DFT results

* surface reaction SiF<sub>4</sub>(a) → SiF<sub>3</sub>(a) + F(a) on the Si termination of tetragonal MoSi<sub>2</sub>(112) in the presence of 14.5 preadsorbed F atoms per nm², 1.24 nm² cell: r²SCAN+rVV10//rev-vdW-DF2 (remark: the same calculation in rev-vdW-DF2 missed its lab check on clean surfaces' barriers; the surface itself rearranges; the layer rearranges into a lower form than its reference; the layer has a lower arrangement that the search missed; counts from the reactant's rearranged layer; the top may be too high, as its layer is in a higher form than the reactant's; may include a further rebuilding of the surface; only an estimate, as no saddle converged) energy barrier for the surface reaction from the adsorbed initial state 3.11 eV
* reaction AlH(N(CH3)3)* → Al(N(CH3)3)* + H* on Al-terminated γ-TiAl(110): optB88-vdW//rev-vdW-DF2 (remark: the same calculation in rev-vdW-DF2 missed its lab check) energy barrier for the surface reaction from the adsorbed initial state 0.24 eV
* surface dissociation step TiH(NH<sub>2</sub>)F* + * → TiH(NH<sub>2</sub>)* + F* on N/Ti-terminated TiN(100): rev-vdW-DF2 (remark: this method missed its lab check) energy barrier for the surface reaction from the adsorbed initial state 1.56 eV
* the reaction AlI2* → AlI* + I* on Al-terminated Al3Ta(110): optB88-vdW//rev-vdW-DF2 (remark: the same calculation in rev-vdW-DF2 missed its lab check; the top lies below the separated reactants or products) energy barrier for the surface reaction from the adsorbed initial state 0.31 eV
* Al(acac)(CH<sub>3</sub>)<sub>2</sub>* → Al(CH<sub>3</sub>)<sub>2</sub>* + acac* on the Al/Ir-terminated IrAl(110) surface, acac: acetylacetonate: rev-vdW-DF2 (remark: this method missed its lab check; a bond is so stretched that an adsorbate may be little more than its pieces; the saddle has no imaginary mode on a rigid slab; the barrier may be far too high, as the path may not begin at the reactant's lowest pose; DFT didn't follow the whole path) energy barrier for the surface reaction from the adsorbed initial state 1.26 eV
* reaction Ru(tmm)(CO)3* → Ru(tmm)(CO)2* + CO* on Ru(0001) precovered with 7.5 NH per nm², 1.59 nm² cell, tmm: trimethylenemethane: r²SCAN+rVV10//rev-vdW-DF2 (remark: the same calculation in rev-vdW-DF2 missed its lab check on clean surfaces' barriers; the barrier may be too high, as the path starts above the reactants' lowest state; an earlier saddle may be higher) energy barrier for the surface reaction from the adsorbed initial state 0.61 eV, saddle-point energy with respect to the gaseous reactant -2.71 eV
* SiH<sub>3</sub>OCH(CH<sub>2</sub>N(CH<sub>3</sub>)<sub>2</sub>)(CH<sub>3</sub>)* → SiH<sub>2</sub>OCH(CH<sub>2</sub>N(CH<sub>3</sub>)<sub>2</sub>)(CH<sub>3</sub>)* + H* on the Ni/Si-terminated NiSi(111) surface: optB88-vdW//rev-vdW-DF2 (remark: the same calculation in rev-vdW-DF2 missed its lab check; the saddle has no imaginary mode on a rigid slab; it probably has a faster way to split; DFT didn't follow the whole path) energy barrier for the surface reaction from the adsorbed initial state 1.00 eV, saddle-point energy with respect to the gaseous reactant -0.23 eV
* the reaction CNH* → CN* + H* on Si-terminated MnP-type RhSi(011) (axes b < a < c): RPBE//rev-vdW-DF2 energy barrier for the surface reaction from the adsorbed initial state 0.88 eV